r2SCAN+rVV10 with HSE06 band edges predicts that the fcc Cu (111)/α-Li2O (111) interface (remark: this method failed a lab check: a barrier's change between two metals on one substrate) has an n-SBH of 4.89 eV and a p-SBH of 1.78 eV.